Simulation summary

Ga4As3P (space group P-43m), on the lattice of Al4As3P | r2SCAN meta-GGA | electron effective mass m* 0.07 m0 [experiment: GaP0.25As0.75 (alloy, F-43m): electron mass = 0.15 m_e (5.7e+18 carriers per cm³, 300 K, n-type, reflectivity and Faraday rotation)]
ordered Hf$_{0.5}$Zr$_{0.5}$GeO$_4$ (space group I-4) | DFT (PBEsol) | electron effective mass m* 0.85 m0
8H-zinc sulfide | DFT-LDA | electron effective mass m* 0.17 m0 [experiment: ZnS (phase not stated): electron mass = 0.28 m_e (300 K)]
SiWO$_5$ (space group I4mm) | r2SCAN meta-GGA (remark: doubtful) | electron effective mass m* 1.11 m0
β-zinc pyrovanadate, +3% biaxial strain in the (010) plane, other dimensions held | PBE+U | electron effective mass m* 1.32 m0
Ge$_2$N$_2$O (space group Cmc2$_1$), +2% biaxial strain in the (001) plane | mBJ | electron effective mass m* 0.35 m0
calcium phosphide (space group P-3m1), -1% uniaxial strain along [11-20] | DFT (PBEsol) | electron effective mass m* 0.65 m0
double perovskite MgLa$_2$TiO$_6$ | DFT (PBEsol) | electron effective mass m* 2.17 m0